DFT results

DFT-HSE06 predicts that C at a substitutional site paired with a Co interstitial (C_Si–Coᵢ) in diamond cubic silicon (charge 0, spin 1/2, about C2v symmetry, nucleus: Si with 4 Si at 2.35 to 2.40 Å and 1 Co at 2.50 Å, 2.5 Å from the atom with the most spin) (remark: the isotropic part lacks core polarization) has an isotropic ²⁹Si hyperfine coupling a of -3.72 MHz and an axial ²⁹Si hyperfine coupling b (A∥ = a + 2b) of 1.41 MHz.